Computed values

crystal  system  theory  remark  result
aqueous cleavage of the In-O bond of In(OH)2(H2O)-OGa(OH)2(H2O) (a cluster model of an oxide of In, Ga, Zn or Sn, such as IGZO or ITO) by oxalic acid  3 further explicit waters, etchant at 1 mol/L, a path on which the metal first binds the new group  ωB97M-V/C-PCM//B3LYP-D4  this method missed its lab check; includes the metal's uptake of water; the metal may hold too few waters; forms with a further bridge, which can be much lower, were left out  Gibbs free energy of the product complex relative to the separated reactants at 25 °C -69.1 kJ mol⁻¹
reaction W(CH3)6* → W(CH3)5* + CH3* on Si-terminated tetragonal WSi2(112) precovered with 6.4 Cl per nm²  1.24 nm² cell  harmonic transition-state theory on optB88-vdW//rev-vdW-DF2  the same calculation in rev-vdW-DF2 missed its lab check on clean surfaces' barriers; the surface itself rearranges; an adsorbed state may be short-lived; only a state on top of the layer, and a chemisorbed one may have been missed; the layer has a lower arrangement that the search missed; the layer rearranges into a higher form than its reference, and a lower one may exist; may include a further rebuilding of the surface; no saddle, as the path falls straight to the products; may be too fast, as any rise to the separated fragments isn't counted; further bonds break past the saddle  log10(k_f/s⁻¹) at 200 °C 11.5; log10(k_f/s⁻¹) at 300 °C 11.5; log10(k_f/s⁻¹) at 400 °C 11.5